With r2SCAN meta-GGA, we obtain for Rb₂LaPrO₄ in P2/m, no. 10 an atomic volume of 19.5 Å³/atom. Calculations on La6GaTe5 in C2/m with r²SCAN+rVV10 yield an average Bader volume of La of 25.0 Å³, an average Bader volume of Ga of 38.1 Å³ and an average Bader volume of Te of 42.9 Å³. With r²SCAN shifted to the HSE06 gap, we obtain for TlCu₇S₄ in P4/n, no. 85 a refractive index perpendicular to the c axis at 589 nm of 3.75 and a refractive index n in the crystallographic c direction at λ = 589 nm of 4.08. With r2SCAN meta-GGA, we obtain for YbFeNiGe2 in I-4m2 an average Bader volume of Yb of 15.7 Å³, an average Bader volume of Fe of 13.2 Å³, an average Bader volume of Ni of 14.3 Å³ and an average Bader volume of Ge of 19.2 Å³.